gas-phase dissociative ionization e⁻ + Zr(OMe)4(OMe2) → Zr(OMe)3(OMe2) + OCH3⁺ (rearranged) + 2 e⁻; PBE0-D3(BJ)//ωB97X-D3(BJ) (remark: not checked against measurements); thermodynamic threshold (T = 0 K): 11.98 eV
bixbyite yttria, (N(O)–N(O)) defect complex, charge +2, spin 1, about C2 symmetry, nucleus: O with 4 Y at 2.22 to 2.35 Å, 3.03 Å from the atom with the most spin, mean of 2 alike; HSE06; isotropic hyperfine parameter a for ¹⁷O: 0.68 MHz; anisotropic ¹⁷O hyperfine coupling constant b (A∥ = a + 2b): -0.15 MHz; net unpaired spin inside the atomic Voronoi polyhedron: -0.001 electrons; net p-electron spin within the atom's projector augmented-wave sphere: -0.002 electrons
interstitial H near the Al2SiO5/GaN(0001) interface, 5.1 Å into the GaN from interface 2, the N face, (000-1), of GaN against Al2SiO5, bonded to 1 N at charge +1, bonded to 3 Ga at charge -1, Fermi level at the VBM of GaN, against H2 molecules; HSE06 (remark: one site in one model; not checked against measurements); E^f (q = +1): -1.41 eV; E^f (q = 0): 3.01 eV; E^f (q = -1): 4.98 eV
gaseous ZnFCl, name: chlorofluorozinc; binary-encounter-Bethe (BEB) theory on G0W0 levels//ωB97X-D3(BJ) (remark: not checked against measurements); total cross section for ionization by electron impact at 15 eV: 0.557 Å²; total cross section for ionization by electron impact at 20 eV: 1.97 Å²; total cross section for ionization by electron impact at 30 eV: 4.17 Å²; total cross section for ionization by electron impact at 50 eV: 6.27 Å²; total cross section for ionization by electron impact at 70 eV: 6.97 Å²; total cross section for ionization by electron impact at 100 eV: 7.14 Å²
interstitially incorporated Zn in amorphous La2Si2O7, charge 0, mean over cells' lowest sites; r2SCAN (remark: a learned potential made the glass); q_Bader(Zn): 0.19 e; total magnetisation: 0.0 μB
CH3CH2I* decomposition to C2H5* and I* on the (0001) face of ruthenium carrying 2.5 acetylacetonate groups per square nanometer, 1.59 nm² cell, acac: acetylacetonate; rev-vdW-DF2; r(C···I) of the scissile bond in the transition structure: 2.85 Å; ν_imag of the transition state (magnitude, slab frozen): 267 cm^-1; net atomic Bader charges summed over the adsorbate in the transition state: -0.09 e; ΔE_ZPE‡ for the forward reaction: -0.07 eV
wurtzite aluminum nitride [P63mc, hexagonal], (Si(Al)–V(N)) defect complex, charge -3, spin 1/2, about Cs symmetry, nucleus: Al with 3 N at 1.91 to 1.93 Å and 1 Si at 2.35 Å, 2.35 Å from the atom with the most spin; DD-PBE0 on HSE06 geometries (remark: the isotropic part lacks core polarization); isotropic ²⁷Al HFCC: -28.6 MHz; b(²⁷Al) = (A∥ − A_iso)/2: 1.49 MHz
a Si vacancy near the interface of SiO2 on Si(111), 3.8 Å into the Si from interface 2, at a site bonded to 4 Si; HISS (remark: one site in one model; one charge is only metastable; a nearby site is lower; a lower state of another sort isn't counted; includes a wider rearrangement of the stack; the defect moves or rebonds away from this site; the same calculation in HSE06 missed its lab check); Fermi energy relative to the Si VBM at which charge states +1 and 0 are equally stable: -0.20 eV; Fermi energy relative to the Si VBM at which charge states 0 and -1 are equally stable: 1.48 eV